Computed values

monoclinic Sr2SiF8 in C2/m, monoclinic; HSE06 (remark: doubtful: it includes the strain energy of another functional's geometry); formation energy: -3.76 eV/atom